First-principles data

r2SCAN+rVV10 run on BaCdAsI (R3̄m) finished: me* in the ab plane = 0.11 m₀
r2SCAN+rVV10 run on Rb₂Tl₂GeO₄ (P2₁/m) finished: electron m* at 2° relative to the a axis = 0.50 m₀, b-axis electron effective mass = 0.72 m₀, electron effective mass at 2° from the normal to the ab plane = 9.0 m₀
r2SCAN+rVV10 run on PtPS (Pbcn) finished: electron effective mass along c = 0.60 m₀, b-axis electron effective mass = 1.3 m₀, me*[100] = 3.5 m₀
r2SCAN+rVV10 run on PuHBr₂ (R3m) finished: me* in the ab plane = 27 m₀
r2SCAN meta-GGA run on LaErS₃ (P2₁/m) finished: b-axis electron effective mass = 0.39 m₀, electron mass 7° off the c-axis = 0.56 m₀, me* at 7° from the (100) plane normal = 0.61 m₀
r2SCAN+rVV10 run on KLi₂AsBr₆ (R3̄) finished: me* in the ab plane = 3.1 m₀, electron effective mass along c = 5.8 m₀
r2SCAN+rVV10 run on Li₂Pb₂O₃ (P2₁/c) finished: b-axis electron effective mass = 0.48 m₀, electron mass 12° off the c-axis = 0.79 m₀, me* at 12° from the (100) plane normal = 1.3 m₀
r2SCAN meta-GGA run on Al₃O₄F (Cc) finished: electron mass 10° off the c-axis = 0.45 m₀, effective mass of electrons in the plane perpendicular to that direction = 0.41 m₀
r2SCAN meta-GGA run on YAgS₂ (P2/m) finished: b-axis electron effective mass = 0.60 m₀, effective mass of electrons at an angle of 8° to [101̄] = 0.88 m₀, effective mass of electrons at an angle of 6° to [101] = 1.3 m₀
r2SCAN+rVV10 run on ScH₂Br₃ (P6₃/mmc) finished: me* in the ab plane = 2.7 m₀, electron effective mass along c = 0.54 m₀
r2SCAN meta-GGA run on Na₂FeSe₂ (Ibam) finished: electron effective mass along c = 1.7 m₀, b-axis electron effective mass = 6.9 m₀, me*[100] = 19 m₀
r2SCAN+rVV10 run on AgAlBr₃Cl (P1) finished: effective mass of electrons at an angle of 17° to [11̄0] = 0.37 m₀, electron effective mass at 15° from the normal to the ab plane = 0.39 m₀, effective mass of electrons at an angle of 11° to [110] = 0.40 m₀